Simulation summary

wurtzite GaP (P6_3mc, No. 186), (10-10)-oriented surface, film 13.4 angstroms in thickness by GGA-PBE => mean NN distance 2.351 Å, separation of the film's two opposite outermost atomic planes 11.65 Å, minimum nearest-neighbour distance 2.274 Å
rhombohedral ordered Mg2Si0.5Ge0.5 (R-3m, No. 166), (11-20)-oriented surface, film 9.0 angstroms in thickness by GGA-PBEsol => mean NN distance 2.700 Å, separation of the film's two opposite outermost atomic planes 6.848 Å, minimum nearest-neighbour distance 2.668 Å
MnNiTe2 (R3m), sheet, 4 layers by rev-vdW-DF2 => mean NN distance 2.559 Å, geometric thickness (center to center of the outermost atoms) 24.45 Å, average interlayer spacing 6.883 Å
rhombohedral YScCl6 (R3, No. 146), two-dimensional (2D) nanosheet, thickness 1 layer by PBE+D3(BJ) => mean NN distance 2.514 Å, geometric thickness (center to center of the outermost atoms) 2.901 Å, unit-cell parameter a 6.576 Å
BiSbSeS2, two-dimensional (2D) nanosheet by GGA-PBE => mean NN distance 2.774 Å, geometric thickness (center to center of the outermost atoms) 6.918 Å, unit-cell parameter a 4.024 Å, length of lattice vector b 6.987 Å, avg. distance from S to its 3 NNs 2.833 Å, avg. distance from Se to its 3 NNs 2.838 Å
monoclinic SiO2 (Cc, No. 9), (010)-oriented surface, film 4.4 angstroms in thickness by GGA-PBEsol => mean NN distance 1.634 Å, separation of the film's two opposite outermost atomic planes 2.275 Å, minimum nearest-neighbour distance 1.615 Å
AlGa5As6 (Cm), (010) surface, 18.3 Å film by GGA-PBE => mean NN distance 2.483 Å, separation of the film's two opposite outermost atomic planes 16.78 Å, minimum nearest-neighbour distance 2.463 Å
ReSTe (F-43m), (001) surface, 15.0 Å film by r²SCAN => mean NN distance 2.475 Å, separation of the film's two opposite outermost atomic planes 13.36 Å, minimum nearest-neighbour distance 2.272 Å
orthorhombic CaF2 (Pmc2_1, No. 26), (010)-oriented surface, film 4.2 angstroms in thickness by r²SCAN => mean NN distance 2.193 Å, separation of the film's two opposite outermost atomic planes 2.981 Å, minimum nearest-neighbour distance 2.126 Å
CsCl-type RuAl, (110)-oriented surface, film 4.2 angstroms in thickness by GGA-PBE => mean NN distance 2.578 Å, separation of the film's two opposite outermost atomic planes 2.112 Å, minimum nearest-neighbour distance 2.578 Å
B27 TiSi, (100)-oriented surface, film 16.3 angstroms in thickness by GGA-PBE => mean NN distance 2.472 Å, separation of the film's two opposite outermost atomic planes 14.70 Å, minimum nearest-neighbour distance 2.380 Å
PbBi2Se4 (R-3m), sheet, 2 layers by rev-vdW-DF2 => mean NN distance 2.955 Å, geometric thickness (center to center of the outermost atoms) 23.83 Å, average interlayer spacing 13.20 Å
tetragonal RhNiAs (P4/nmm, No. 129), (100)-oriented surface, film 3.6 angstroms in thickness by GGA-PBEsol => mean NN distance 2.387 Å, separation of the film's two opposite outermost atomic planes 2.065 Å, minimum nearest-neighbour distance 2.375 Å
BaCo2As2 (I4/mmm), (101) surface, 3.7 Å film by GGA-PBEsol => mean NN distance 2.472 Å, separation of the film's two opposite outermost atomic planes 2.734 Å, minimum nearest-neighbour distance 2.260 Å
monoclinic TaW3S8 (Cm, No. 8), two-dimensional (2D) nanosheet, 2-layer-thick film by PBE+D3(BJ) => mean NN distance 2.412 Å, geometric thickness (center to center of the outermost atoms) 9.123 Å, average interlayer spacing 5.948 Å
TiVO4 (Pmn21), (100) surface, 5.6 Å film by GGA-PBEsol => mean NN distance 1.770 Å, separation of the film's two opposite outermost atomic planes 5.006 Å, minimum nearest-neighbour distance 1.740 Å
monoclinic ordered Ga0.75Al0.25As (Cm, No. 8), (010)-oriented surface, film 5.9 angstroms in thickness by LDA => mean NN distance 2.420 Å, separation of the film's two opposite outermost atomic planes 4.414 Å, minimum nearest-neighbour distance 2.395 Å
orthorhombic CSi2 (Imma, No. 74), (110)-oriented surface, film 3.8 angstroms in thickness by GGA-PBEsol => mean NN distance 1.818 Å, separation of the film's two opposite outermost atomic planes 3.857 Å, minimum nearest-neighbour distance 1.528 Å
BiSbSe2Te (R3m), sheet, 1 layer by PBE+D3(BJ) => mean NN distance 2.899 Å, geometric thickness (center to center of the outermost atoms) 7.255 Å, unit-cell parameter a 4.142 Å
CoWP (Pnma), (001) surface, 13.4 Å film by r²SCAN => mean NN distance 2.236 Å, separation of the film's two opposite outermost atomic planes 12.14 Å, minimum nearest-neighbour distance 2.142 Å
orthorhombic PtSi (Pnma, No. 62), (001)-oriented surface, film 11.8 angstroms in thickness by GGA-PBEsol => mean NN distance 2.406 Å, separation of the film's two opposite outermost atomic planes 10.80 Å, minimum nearest-neighbour distance 2.366 Å
rhombohedral RuNi (R-3m, No. 166), (11-20)-oriented surface, film 6.6 angstroms in thickness by GGA-PBE => mean NN distance 2.487 Å, separation of the film's two opposite outermost atomic planes 4.994 Å, minimum nearest-neighbour distance 2.459 Å
rhombohedral ordered Mg0.2Hg0.2Zn0.6S (R3m, No. 160), (11-20)-oriented surface, film 7.8 angstroms in thickness by GGA-PBEsol => mean NN distance 2.306 Å, separation of the film's two opposite outermost atomic planes 6.781 Å, minimum nearest-neighbour distance 2.243 Å
Ta (Im-3m), (111) surface, 22.0 Å film by GGA-PBE => mean NN distance 2.806 Å, separation of the film's two opposite outermost atomic planes 20.47 Å, minimum nearest-neighbour distance 2.630 Å
monoclinic AlBNP (Cm, No. 8), (010)-oriented surface, film 6.1 angstroms in thickness by GGA-PBEsol => mean NN distance 1.715 Å, separation of the film's two opposite outermost atomic planes 5.544 Å, minimum nearest-neighbour distance 1.428 Å
Cd2AsBr (R3m), sheet, 3 layers by PBE+D3(BJ) => mean NN distance 2.645 Å, geometric thickness (center to center of the outermost atoms) 18.15 Å, average interlayer spacing 7.138 Å
TaMoGe2Si2, (100) slab, film thickness ~8 Å, plane indexed on the ordered lattice, Ti replacing the outermost Ge atoms by GGA-PBEsol => mean NN distance 2.612 Å, geometric thickness (center to center of the outermost atoms) 6.812 Å, shortest interatomic distance between a substituted site and the remainder of the film 2.587 Å
orthorhombic ordered NiSi0.5Ge0.5 (Pmc2_1, No. 26), (010)-oriented surface, film 5.6 angstroms in thickness by GGA-PBEsol => mean NN distance 2.263 Å, separation of the film's two opposite outermost atomic planes 4.159 Å, minimum nearest-neighbour distance 2.223 Å
tetragonal Ca2CuO2Cl2 (I4/mmm, No. 139), (100)-oriented surface, film 5.7 angstroms in thickness by GGA-PBEsol => mean NN distance 2.279 Å, separation of the film's two opposite outermost atomic planes 3.991 Å, minimum nearest-neighbour distance 1.901 Å
trigonal ordered InP0.5Sb0.5 (P3m1, No. 156), (11-20)-oriented surface, film 6.6 angstroms in thickness by GGA-PBEsol => mean NN distance 2.601 Å, separation of the film's two opposite outermost atomic planes 5.177 Å, minimum nearest-neighbour distance 2.505 Å
rock-salt CaTe, (110)-oriented surface, film 6.7 angstroms in thickness by GGA-PBEsol => mean NN distance 3.097 Å, separation of the film's two opposite outermost atomic planes 4.561 Å, minimum nearest-neighbour distance 3.041 Å
GaAlNP (R3m), (11-20) surface, 7.1 Å film by GGA-PBE => mean NN distance 1.990 Å, separation of the film's two opposite outermost atomic planes 6.349 Å, minimum nearest-neighbour distance 1.819 Å